According to r²SCAN, LiCu₃ [Pm3̄m, #221] (remark: doubtful: it includes the strain energy of another functional's geometry) has an energy of mixing from Li and Cu in the Fm-3m structure of -0.518 meV/atom.